DFT-r2SCAN predicts that AlTa [Cmmm] has a width of hyperbolic range of 0.00 eV and a mean interband ε2 from 800 to 2500 nm of 48. DFT-r2SCAN gives InAuZr2 [P4/mmm] a nearest neighbours (Zr–Au) of 2.97 Å and a nearest neighbours (In–In) of 3.14 Å.